At the r²SCAN level, TaNb in R-3m (remark: doubtful) shows a ΔE_mix vs. Fd-3m Nb and Fd-3m Ta of -24.37 meV/atom. According to LDA (VWN), Ta5Nb in R-3m (remark: doubtful: it includes the strain energy of another functional's geometry) has a ΔE_mix vs. Fd-3m Nb and Fd-3m Ta of -7.579 meV/atom.